DFT results

formula	symmetry	case	theory	remark	result
Co₂Pt	Fd3̄m, #227	-	GGA-PBEsol	-	formation energy 0.02 eV per atom
BeBr₂ (beryllium bromide)	Ibam, #72	-	rev-vdW-DF2	-	hole mass (harmonic mean over directions) 2.440 m_e
SrMgO4	C2	+0.5% biaxial strain in the (100) plane	HSE06	-	lattice constant a 6.473 Å; lattice constant b 3.837 Å; lattice constant c 6.678 Å; density 3.940 g/cm³; mean distance to the nearest neighbour 1.749 Å; shortest distance from O to its first shell of neighbours 1.476 Å
HgGeTeO6	P312	-	SevenNet-l3i5 (machine-learned potential)	-	elastic constant C44 14.83 GPa; Poisson's ratio (Hill average) 0.363; longitudinal speed of sound in a polycrystal 4.618 km/s; transverse speed of sound in a polycrystal 2.140 km/s; elastic Debye temperature 305.3 K
Pt₄V	C2/m, #12	-	GGA-PBEsol	-	formation energy -0.38 eV per atom
BiAg₂LaS₄	P2/m, #10	-	HSE06	-	calculated smallest direct gap 1.827 eV
HgPbSrO₂Cl₂	Cm, #8	-	WC	-	volume 21.4 Å³ per atom
SiC (silicon carbide)	P3m1, #156	uniaxially strained by -2% along [11̄00]	HSE06	-	mean transverse strain 0.303 %
AlPSSe₃	P1, #1	-	HISS+SOC	-	volume 25.6 Å³ per atom
Al8SiCN4S2	Amm2	-1.5% uniaxial strain along [100]	MS0	-	density of states within about 0.4 eV of the Fermi level 0.111 states/eV per atom
Sn₂Ge₃Se₂Te₃	Imm2, #44	uniaxially strained by +1.5% along [001]	HSE06	-	calculated smallest direct gap 0.279 eV; energy relative to the unstrained cell 0.530 meV/atom; uniaxial stress, positive in tension 0.409 GPa
CuNi₄Mo	I422, #97	-	PET-OMat-S (machine-learned potential)	without LO-TO splitting	highest zone-center phonon 332 cm⁻¹
Cu₄PtNb	F4̄3m, #216	-	PET-MAD-S 1.6 (machine-learned potential)	-	shear modulus (Hill average) 85.89 GPa; Young's modulus (Hill average) 225.2 GPa; elastic constant C11 304.9 GPa; elastic constant C12 145.9 GPa; elastic constant C44 90.44 GPa; Poisson's ratio (Hill average) 0.311
Sc2BiSbO8	Cmmm	-	r²SCAN+rVV10	-	volume 12.4 Å³ per atom
CoIrZrMg	P4̄3m, #215	-	MACE-MPA-0 (machine-learned potential)	-	bulk modulus 127 GPa
Ag₂CaLi₂As₂	R3̄m, #166	-	PET-MAD-S 1.6 (machine-learned potential)	-	bulk modulus 50 GPa
GaCoLaSi	Cmcm, #63	-	GGA-PBEsol	-	elastic Debye temperature 272.6 K
NiFe₅Mn₂	P4mm, #99	-	MEAM (force field)	-	lowest optical phonon at the zone centre (negative if imaginary) 103.5 cm⁻¹
Na₂H₄GaO₄Cl	P4/nmm, #129	-	HSE06	-	calculated smallest direct gap 6.121 eV
VTaGe	Imma, #74	uniaxially strained by -1.6% along [100]	PET-OMat-S (machine-learned potential)	-	volume 15.2 Å³ per atom
Au₃W	Pmmn, #59	-	AM05	-	density of states within about 0.2 eV of the Fermi level 1.084 states/eV per atom
NiMnS₂O₈	P3̄m1, #164	-	HSE12s	-	volume 11.5 Å³ per atom
Sc6RuSe2	P-62m	at 3 GPa	AM05	-	density of states within about 0.2 eV of the Fermi level 0.973 states/eV per atom
WMoLa₂N₆	R3, #146	-	DD-r²SCANH	-	onset of strong absorption (10 per μm) 2.419 eV; reflectance at 589 nm 37.30 %; refractive index at 589 nm 4.137; extinction coefficient at 589 nm 0.067; refractive index at 193 nm 2.042; extinction coefficient at 193 nm 1.364
CoNi5Ir	I4mm	-	OFR2	doubtful: it includes the strain energy of another functional's geometry	formation energy 0.06 eV per atom
Rh₂YB₂C	I4/mmm, #139	-	optB88-vdW	-	lowest optical phonon at the zone centre (negative if imaginary) 108.8 cm⁻¹
Mo2VSi2	P4/mbm	+2.4% biaxial strain in the (001) plane, other dimensions held	LAK	-	density of states within about 0.2 eV of the Fermi level 0.706 states/eV per atom
BiTe₂	C2/m, #12	-	r²SCAN	-	volume 36.7 Å³ per atom
Cd6S2SeTe3	C2/m	-	PET-OMat-S (machine-learned potential)	-	volume 25.3 Å³ per atom
Na2Zn2GeSn	P-6m2	-	r²SCAN	-	bulk modulus 33 GPa
Ga3PAs2	I-4m2	on the lattice of In3PAs2	r²SCAN	-	elastic constant C44 34.73 GPa; Poisson's ratio (Hill average) -0.023; longitudinal speed of sound in a polycrystal 4.040 km/s; transverse speed of sound in a polycrystal 2.889 km/s; elastic Debye temperature 308.2 K
Al₃Ti₂W	Amm2, #38	-	r²SCAN	-	density 6.379 g/cm³; mean distance to the nearest neighbour 2.749 Å; lattice constant a 4.030 Å; lattice constant b 3.748 Å; lattice constant c 12.43 Å; mean distance from the Al site to its first shell of neighbours 2.800 Å